Computed values

| formula | space group | case | method | remark | result |
|---|---|---|---|---|---|
| clean Pt(111) | - | surface Pt atom (bonded to 9 Pt, and to Cl of the adsorbate; level with the adsorbate-free surface's top heavy atom; one of 3 alike) beside adsorbed atomic Cl, 0.94 nm⁻² coverage | PBEsol ΔSCF on r2SCAN+rVV10 geometries | - | Pt 4f7/2 core-level binding energy (CLBE, Fermi-level reference, aligned to one measured peak) 70.94 eV; platinum 4f7/2 core-electron binding energy shift (ΔCEBE) from the same level in the substrate -0.12 eV |
| hexagonal La2O3 | P-3m1 | substitutional Zn on the La site (Zn_La), charge +1, spin 1, about Cs symmetry, nucleus: Zn with 4 O at 2.00 to 2.09 Å, part of the defect, 3.34 Å from the atom with the most spin | HSE | a lower, rearranged state exists; the isotropic part lacks core polarization | zinc-67 hyperfine interaction along the principal axis of weakest coupling -2.14 MHz; intermediate-magnitude principal value of the ⁶⁷Zn hyperfine tensor -2.25 MHz; principal component of A(⁶⁷Zn) with the largest absolute value -2.29 MHz |
| rupture of the Si–O linkage of Si(OSiH3)(OH)2-OH (a molecular model of SiO2) on attack by HF together with HCl in water | - | with 3 extra water molecules treated explicitly, 1 mol L⁻¹ preassembled etchant, via an associative pathway | DLPNO-CCSD(T)/CBS//B3LYP-D4 plus ωB97M-V/SMD solvation | this method missed its lab check | maximum Gibbs energy rise from the reactants or any minimum to a later transition state at 25 °C 64.8 kJ mol⁻¹; log10 of the reaction rate per bond in 1/s from the Eyring equation at 25 °C with the preassociated etchant complex at 1 M 1.4 |
| single Ni atom adsorbed on Cu(110) at a biaxial strain of −1.5% | - | - | r2SCAN+rVV10 | - | energy change on exchange with a top-layer atom -0.253 eV |
| cubic AlLi | Fd-3m | N interstitial defect next to a Li vacancy (N_i–V_Li), in a hole beside the vacant site | r²SCAN | not checked against measurements; may not be converged with the cell's size | formation energy relative to that of another arrangement of the same pair -0.54 eV |
| chlorine-treated α-Al2O3(0001) carrying 5.1 terminal Cl/nm² and 5.1 bridging OH/nm² | - | reaction O-H* + SiH3(NiPr2) → O-SiH3* + HNiPr2 (first ligand exchange), slab model with a 1.37 nm² lateral cell | rev-vdW-DF2//r2SCAN+rVV10 | not checked against measurements | precursor-state adsorption energy before reaction (negative = bound) -0.29 eV; E(separated products) − E(separated reactants) 0.42 eV; reaction energy at the most stable site found, from separated reactants to separated products 0.25 eV |
| TiN | Fm-3m | Be migration by the vacancy mechanism, on N's site, paired with a vacancy of N | RPBE on r2SCAN geometries | not checked against measurements | solute–vacancy binding enthalpy at 0 K (positive when the pair is bound) 0.05 eV |
| Ge dangling bond (backed by two Si and one Ge) with N in place of the Ge near the interface of SiO2 on relaxed Si0.75Ge0.25(001) | - | 0.9 Å from interface 1 on the Si0.75Ge0.25 side | HSE | one site in one model | net magnetic moment (spin only) in charge state 0 0.00 μ_B; nearest-neighbor distance of the N atom, to Si, charge state 0 1.767 Å; Q(N) from IAO analysis, charge state 0 -0.97 e |
| GaAs | - | substitutional O on the As site next to substitutional Si on the Ga site (O_As–Si_Ga), charge +1, spin 1/2, about C1 symmetry, nucleus: O with 1 Si at 1.62 Å and 1 Ga at 1.98 Å, part of the defect, 3.08 Å from the atom with the most spin | PBEsol on HSE06 geometries | this charge is never the stable one | ¹⁷O isotropic hyperfine coupling constant -88.7 MHz; ¹⁷O dipolar hyperfine coupling T (A∥ = a_iso + 2T) -4.12 MHz; ¹⁷O quadrupolar coupling constant CQ -5.34 MHz; local spin population from Voronoi analysis 0.071 electrons |
| NH-decorated O vacancy near the interface of monoclinic HfO2(001) on an amorphous SiO2 layer | - | d = 0.7 Å from interface 1 into m-HfO2 | HSE | one site in one model; the passivant doesn't stay bonded at the defect | net magnetic moment (spin only) in charge state +6 0.00 μ_B |
| a-InGaO (In:Ga = 3:1) | - | O atom (neighbours In at 2.08 Å (which has 6 O), In at 2.09 Å (6 O), In at 2.19 Å (6 O); 2.63 Å from the defect) at interstitial H (charge -1; as H on metal; nearest metals In at 1.8 Å, Ga at 2.1 Å, In at 2.7 Å, In at 2.9 Å and In at 3.3 Å) | HSE06 on r2SCAN geometries | such values missed their lab check; a learned potential made the glass; usually not the lowest form at this charge | C_Q(¹⁷O) -4.03 MHz; η (EFG) 0.65 |
| the aqueous equilibrium [WO4]²⁻ + C3H6O3 ⇌ [WO3(C3H4O3)]²⁻ + H2O | - | ligand, in any protonation state: L-lactate | r2SCAN-D4/SMD//B3LYP-D4 with no outer waters | not checked against measurements, and ωB97M-V/SMD's mean absolute error on binding constants is 9.3 log units | log10 equilibrium constant (25 °C) 7.6 |